Calculated properties

MgNiPdZn in F-43m
functional: DFT-r2SCAN
R at λ = 450 nm: 54 %
R at λ = 550 nm: 60 %
R at λ = 633 nm: 56 %
R at λ = 650 nm: 57 %

Sc3TaN4 in Cmmm
functional: DFT-r2SCAN
total DOS at the Fermi energy calculated with SOC: 0.21 per eV per atom
cohesive energy E_c including the spin-orbit interaction: 6.83 eV/atom

ScZr4Ni5Sn5 in R3m, #160
functional: DFT-r2SCAN
plasma energy: 1.38 eV
root-mean-square Fermi velocity: 2.12 ×10⁵ m/s
product of electrical resistivity ρ and carrier mean free path λ: 57.2 ×10⁻¹⁶ Ω m²
smallest principal plasma frequency: 0.91 eV
max. plasma freq.: 1.56 eV
electrical resistivity times electron mean free path (ρ·λ) for transport along the best axis: 44.7 ×10⁻¹⁶ Ω m²

Rb2Tl2CdF6 in C2/m, #12
functional: DFT-r2SCAN
average Rb Bader charge: 0.89 e
average Tl Bader charge: 0.83 e
average Cd Bader charge: 1.46 e
average F Bader charge: -0.82 e

C5H6N3Br in P-1, #2
functional: r2SCAN+rVV10
electron DOS effective mass: 3.9 m0
effective density of states at the conduction band edge at 300 K: 2e+20 cm^-3
energy offset of the second conduction band from the first: 0.07 eV
m_h*: 9.9 m0
hole DOS mass m_dh: 9.5 m0
effective density of states in the valence band at 300 K: 7.4e+20 cm^-3

RbTlBr4 in Pnna, #52
functional: r2SCAN+rVV10
E_hull: 1 meV per atom
cohesive energy (E_coh): 2.60 eV/atom
calculated density: 4.56 g/cm3
energy of formation including the spin-orbit interaction: -1.076 eV/atom

TlHg2UCl6 in Fm-3m, #225
functional: r2SCAN+U
Tl 6s orbital occupancy per atom: 1.9
centroid of the occupied Tl 6s PDOS (E_VBM = 0): -3.79 eV
Tl 6p orbital occupancy per atom: 0.7
Hg 5d orbital occupancy per atom: 10
centroid of the occupied Hg 5d PDOS (E_VBM = 0): -3.58 eV
U 6d orbital occupancy per atom: 2.5

Ca2Pd3Au3 in Pmmm, #47
functional: DFT-r2SCAN
unscreened Drude plasma frequency ħω_p: 4.64 eV
smallest eigenvalue of the unscreened plasma frequency tensor: 4.49 eV
LSPR quality factor −ε′/ε″ (λ = 633 nm): 0.35
total solar absorptance of an opaque surface: 41 %
visible light transmittance of a 10 nm film: 31 %
spectral width of the hyperbolic regime: 0.00 eV